DFT results

SrLaMnSbO₆ in P2₁, no. 4 by r²SCAN → density 6.28 g/cm³, energy above competing phases 30 meV/atom, cohesive energy 5.50 eV/atom